Simulation summary

Task: estimate the r²SCAN ΔSCF on r²SCAN+rVV10 geometries result for a surface Mo atom (bonded to 10 Mo, and to I of the adsorbate; level with the adsorbate-free surface's top heavy atom; one of 6 alike) beside intact adsorbed TiI4 on bare (110)-oriented molybdenum surface (adsorbed at a surface density of 0.89 × 10¹⁴ per cm²) (remark: its lab check passed, but had no case like this; partly dissociated, with a bond stretched by over 18%; at best metastable, as a reacted form is lower).
Answer: binding energy of the Mo 3d5/2 photoemission line (zero at the Fermi level, calibrated using one measured line) 227.66 eV, XPS chemical shift of Mo 3d5/2 from the substrate component -0.24 eV, initial-state component of the Mo 3d5/2 binding energy shift with respect to the substrate line -0.09 eV and final-state (screening) contribution to the Mo 3d5/2 binding energy shift from the substrate line -0.15 eV

Task: estimate the r²SCAN ΔSCF on r²SCAN+rVV10 geometries result for a Mo atom (bonded to 6 F, and to O of the surface) of intact adsorbed MoF6 on wurtzite (B4) ZnO with a bare (10-10) surface (adsorbed at a surface density of 0.75 × 10¹⁴ per cm²) (remark: its lab check passed, but had no case like this; its calibration, in a metal, may not carry over; at best metastable, as a reacted form is lower; a bond of the surface opens; less sure, as electrons probably drifted into a level that the hole pulls down; functionals disagree widely; less sure for a transition metal in a compound).
Answer: Mo 3d5/2 binding energy (referenced to the vacuum level of the adsorbate-free surface, calibrated to one measured line) 239.05 eV